compound, system, theory, remark, isotropic ¹³C hyperfine coupling a [MHz], axial ¹³C hyperfine coupling b (A∥ = a + 2b) [MHz]
4H-SiC, "Si_C–Cl_C, 4H polytype, charge +2, spin 1/2, on the hexagonal site of C and the quasi-cubic site of C, about Cs symmetry, nucleus: C with 4 Si at 1.87 to 1.89 Å, 4.38 Å from the atom with the most spin", r²SCAN on HSE06 geometries, in a test radical the isotropic part was over 25% off the all-electron value, 24.5, 1.60